| crystal | space group | functional | result |
|---|---|---|---|
| tetragonal Al7Ga4Sc3 | No. 123 | DFT (r2SCAN) | crystal density 4.10 g/cm^3; crystal binding energy relative to isolated atoms 3.87 eV per atom; total density of states (TDOS) at EF 0.354 per eV per atom |
| monoclinic Na2Si6O13 | No. 4 | DFT (r2SCAN) | crystal density 2.37 g/cm^3; formation energy ΔEcp relative to the most competing phases 8 meV/atom; crystal binding energy relative to isolated atoms 6.08 eV per atom |
| tetragonal NpDy3O8 | No. 139 | DFT (r2SCAN) | crystal density 9.60 g/cm^3; formation energy ΔEcp relative to the most competing phases 12 meV/atom |
| orthorhombic IrYTe4 | No. 62 | r²SCAN+rVV10 | crystal density 7.59 g/cm^3; formation energy ΔEcp relative to the most competing phases 118 meV/atom; crystal binding energy relative to isolated atoms 4.39 eV per atom |
| rhombohedral Ir3Ru | No. 166 | DFT (r2SCAN) | crystal density 20.05 g/cm^3; formation energy ΔEcp relative to the most competing phases 25 meV/atom; crystal binding energy relative to isolated atoms 6.93 eV per atom; total density of states (TDOS) at EF 0.86 per eV per atom |
| AcCuSb2 | I4/mmm | r²SCAN+rVV10 | crystal density 8.36 g/cm^3; formation energy ΔEcp relative to the most competing phases -6 meV/atom; crystal binding energy relative to isolated atoms 4.19 eV per atom; total density of states (TDOS) at EF 0.33 per eV per atom |
| tetragonal Ga4ZnNi4Co3 | No. 123 | DFT (r2SCAN) | crystal density 8.91 g/cm^3; formation energy ΔEcp relative to the most competing phases 44 meV/atom; crystal binding energy relative to isolated atoms 4.05 eV per atom; total density of states (TDOS) at EF 0.58 per eV per atom |
| orthorhombic ZnInO5P | No. 62 | r²SCAN+rVV10 | crystal density 5.08 g/cm^3; formation energy ΔEcp relative to the most competing phases 11 meV/atom; crystal binding energy relative to isolated atoms 4.90 eV per atom |
| monoclinic Sn2LiRb | No. 15 | r²SCAN+rVV10 | crystal density 4.10 g/cm^3; formation energy ΔEcp relative to the most competing phases 102 meV/atom; crystal binding energy relative to isolated atoms 2.62 eV per atom |
| monoclinic Cs2K2Ge4Ta2O15 | No. 5 | DFT (r2SCAN) | crystal density 4.87 g/cm^3; formation energy ΔEcp relative to the most competing phases 43 meV/atom; crystal binding energy relative to isolated atoms 5.36 eV per atom |
| trigonal NaHf5Zr4Al6C12Bi2 | No. 164 | DFT (r2SCAN) | crystal density 8.01 g/cm^3; crystal binding energy relative to isolated atoms 6.47 eV per atom; total density of states (TDOS) at EF 0.18 per eV per atom |
| tetragonal In3Hf2Sc7Sr2C3O2 | No. 99 | DFT (r2SCAN) | crystal density 5.67 g/cm^3; formation energy ΔEcp relative to the most competing phases 83 meV/atom; crystal binding energy relative to isolated atoms 5.44 eV per atom; total density of states (TDOS) at EF 0.31 per eV per atom |